Task: estimate the r2SCAN-D4//ωB97X-D3(BJ) result for the gas-phase dissociative electron attachment e⁻ + ReO(OMe) → Re(OMe) + O⁻ (remark: not checked against measurements).
Answer: thermochemical threshold energy at 0 K 5.99 eV